{"formula": "hexagonal MoCoP", "sg": "No. 189", "xc": "r2SCAN meta-GGA", "density of states within about 0.2 eV of the Fermi level [states/eV per atom]": 0.620}
{"formula": "hexagonal ScHf3Nb2", "sg": "No. 189", "xc": "DFT (PBEsol)", "remark": "doubtful: the cell is unstable against strain in DFT", "elastic constant C11 [GPa]": 14.95, "elastic constant C12 [GPa]": 235.3, "elastic constant C13 [GPa]": 93.10, "elastic constant C33 [GPa]": 193.3, "elastic constant C44 [GPa]": 19.75}